Computed values

Formula	Case	Theory	Remark	Mean O 1s binding energy shift in the initial-state approximation, relative to the same atoms without the defect [eV]
non-crystalline InGaZnO4	14 O atoms (those within 4 Å of the defect) at interstitial H (charge -1; as H on metal; nearest metals Zn at 1.6 Å, Zn at 1.7 Å, In at 3.2 Å, In at 3.2 Å and Ga at 3.3 Å)	r2SCAN meta-GGA	not checked against measurements; a learned potential made the glass; usually not the lowest form at this charge; without the cell's charged background, about 0.2 eV higher per unit of positive charge	-0.01
a-In–Ga–Zn–O with cation ratio In:Ga:Zn = 2:1:1	12 non-hydroxyl O atoms (those within 4 Å of the defect) at interstitial H (charge +1; as a hydroxyl; nearest metals Zn at 2.5 Å, In at 2.6 Å, In at 2.7 Å, In at 2.9 Å and In at 3.2 Å)	r2SCAN meta-GGA	not checked against measurements; a learned potential made the glass; without the cell's charged background, about 0.2 eV higher per unit of positive charge	0.11